Calculated properties

## Zr$_2$ZnAl in I4/mmm, #139
r2SCAN results
remark: doubtful
bare c-axis plasma frequency ω$_p$,c: 2.481 eV

## RbMgP$_3$O$_6$ in R3, #146
PBEsol results
remark: without LO-TO splitting
highest Γ-point phonon frequency: 1059 cm^-1

## Y$_2$PdAuAl$_4$ in Amm2, #38
r2SCAN results
length of lattice vector a: 6.835 angstrom
unit-cell parameter b: 4.361 angstrom
length of lattice vector c: 10.26 angstrom
density ρ: 6.397 g/cm^3
average nearest-neighbor distance ⟨d$_{NN}$⟩: 2.684 angstrom

## nickel diselenide in P$\bar{3}$m1, #164
rSCAN results
average DOS within approximately ±0.2 eV of the Fermi level: 0.436 states/eV per atom
Fermi-surface average of v$_F$: 4.820 10⁵ m/s

## rutile titanium(IV) oxide in P4$_2$/mnm, #136, +5.4% shear, axes [110] and [001]
PET-MAD-S 1.6+D3(BJ) (machine-learned potential) results
strain energy: 11.44 meV atom⁻¹
shear stress: 6.624 GPa

## CaNiZn in Imma, #74
MS-PBEl results
average DOS within approximately ±0.2 eV of the Fermi level: 0.601 states/eV per atom

## caesium peroxide in Cmce, #64
DD-RSH-CAM results
computed band-gap energy: 5.25 eV

## Cu3Pt in Pm-3m
PET-OMAD-S (machine-learned potential) results
G$_{VRH}$: 59.76 GPa
Hill-averaged Young's modulus: 161.8 GPa
elastic stiffness c11: 226.8 GPa
elastic stiffness c12: 163.6 GPa
elastic stiffness c44: 91.44 GPa
ν$_{VRH}$: 0.354

## V$_6$PtZn in Pm$\bar{3}$, #200
PBEsol results
bulk modulus K: 211 GPa

## Ti$_2$Sn$_2$PtS$_{10}$ in P$\bar{3}$m1, #164
HSE06 results
computed band-gap energy: 0.98 eV

## Tl$_2$NiBr$_5$ in I4mm, #107
PBEsol results
remark: without LO-TO splitting
highest Γ-point phonon frequency: 283 cm^-1

## HgGa4P4Te in R3m, -3.6% biaxial strain in the (0001) plane
PET-OMat-S (machine-learned potential) results
strain energy: 24.94 meV atom⁻¹
mean in-plane stress σ$_∥$ (positive = tensile): -4.997 GPa

## AuPd in Pmmn, #59
r2SCAN results
density ρ: 15.55 g/cm^3
average nearest-neighbor distance ⟨d$_{NN}$⟩: 2.773 angstrom
length of lattice vector a: 2.858 angstrom
unit-cell parameter b: 4.019 angstrom
length of lattice vector c: 5.641 angstrom
⟨d$_{NN}$⟩ (Pd site, 11-fold coordination): 2.829 angstrom

## RbBe$_2$F$_5$ in C2, #5, +3% shear, axes [010] and [100]
r2SCAN results
strain energy: 0.799 meV atom⁻¹
shear stress: 0.608 GPa

## Rh3Al in I4/mmm
r2SCAN results
resistivity ρ at 300 K: 36.8 μΩ·cm

## MgScZr in I4mm, #107
r2SCAN results
length of lattice vector a: 3.263 angstrom
length of lattice vector c: 13.22 angstrom
density ρ: 3.788 g/cm^3
average nearest-neighbor distance ⟨d$_{NN}$⟩: 3.148 angstrom

## Ti5VAl2C4 in P3m1
SevenNet-l3i5 (machine-learned potential) results
bulk modulus K: 149 GPa

## Gd$_3$ScO in Pm$\bar{3}$m, #221, biaxially strained by -1.2% in the (001) plane
PBEsol results
remark: not the ground state
average DOS within approximately ±0.2 eV of the Fermi level: 0.995 states/eV per atom
electron spin polarization in an energy window around E$_F$: -27.64 %
largest on-site spin moment: 6.959 Bohr magnetons
strain energy: 2.274 meV atom⁻¹
mean in-plane stress σ$_∥$ (positive = tensile): -1.448 GPa

## rhombohedral potassium metaniobate, biaxially strained by +1% in the (11$\bar{2}$0) plane
HSE12s results
computed min. direct gap: 4.936 eV

## La$_3$InO in P4/mmm, #123
PBEsol results
bulk modulus K: 64 GPa

## SrLi$_2$SiSSe$_3$ in Cm, #8
PBEsol results
computed band-gap energy: 1.93 eV

## NbCo$_4$Al in F$\bar{4}$3m, #216
HSE06 results
remark: without LO-TO splitting
highest Γ-point phonon frequency: 398 cm^-1

## Al2At3 in I41/amd
vdW-DF-cx results
remark: doubtful: the k-mesh, or the interpolation on it, may be too coarse
average DOS within approximately ±0.2 eV of the Fermi level: 0.391 states/eV per atom

## Ga$_3$AlBP$_5$ in R3m, #160, -1.5% axial strain in the [11$\bar{2}$0] direction
PET-MAD-S 1.6+D3(BJ) (machine-learned potential) results
lowest optical phonon frequency at Γ (imaginary shown as negative): 64.64 cm^-1